First-principles data

r²SCAN gives CsRbCd2Bi2 [P4mm] a formation energy of -0.44 eV/atom. r²SCAN gives In4Al3P6As [Cm, No. 8] a formation energy of -0.52 eV/atom.